formula; symmetry; case; functional; calculated band gap [eV]
VZrCN; R-3m; (11-20) surface, 6.2 Å film; hybrid DFT (HSE06); 0.00